Calculated properties

At the MS1 level, Cd₂SbAsBr₂ [No. 6] (remark: doubtful: it includes the strain energy of another functional's geometry) shows a CdSbBr–CdAsBr mixing energy (P21/m endmembers as reference) of -0.414 meV/atom. At the MS1 level, Cd₄Sb₃AsBr₄ [No. 8] (remark: doubtful: it includes the strain energy of another functional's geometry) shows a CdSbBr–CdAsBr mixing energy (P21/m endmembers as reference) of -1.226 meV/atom.